Simulation summary

GeSe₂ (Fdd2, no. 43) was studied in PBE+D3(BJ), where its calculated widest gap in the density of states around EF equals 1.452 eV and its calculated occupied-unoccupied gap equals 1.452 eV. Measurements on GeSe2 (amorphous) find an optical gap of 2.2 eV (optical absorption).